| formula | system | theory | remark | result |
|---|---|---|---|---|
| glassy InGaZnO₄ | Zn atom (bonded to 5 O; 2.98 Å from the defect) at an O vacancy holding two H (charge +2; as one H on metal and a hydroxyl; the missing O was bonded to 3 In and 1 Ga; nearest metals In at 2.1 Å, In at 2.2 Å, Ga at 2.3 Å, In at 2.4 Å and Ga at 3.4 Å) | HSE06 on r2SCAN geometries | such values missed their lab check; a learned potential made the glass | ⁶⁷Zn quadrupolar coupling constant C_Q -12.2 MHz |
| Cl on O's site in amorphous In-Ga-Zn oxide (In:Ga:Zn = 2:1:1) | at an O site originally bonded to Zn at 1.99 Å, Zn at 2.02 Å, In at 2.15 Å, In at 2.17 Å, Fermi level at the conduction band minimum, against ½Cl2 and ½O2 | HSE06 (relaxed in HSE06) | a learned potential made the glass; not checked against measurements; one site in one model; includes a lasting rearrangement of the glass | energy required to form the defect in charge state -1 2.58 eV |
| m-hafnium oxide | N dopant on an O site complexed with a N dopant on an O site, defect charge +3, S = 1/2, O positions (3 × Hf, d_avg = 2.08 Å) and (3 × Hf, d_avg = 2.08 Å), ~C1 point symmetry | PBEsol on HSE06 geometries | - | net spin magnetization summed over all Hf sites 0.12 electrons; net spin magnetization summed over all N sites 0.73 electrons; net spin magnetization summed over all O sites 0.14 electrons |
| PO adsorbed on Mo(110) | - | rev-vdW-DF2 | this method missed its lab check | E_form (ref. H₂O(g), PH₃(g), H₂(g)) -2.48 eV |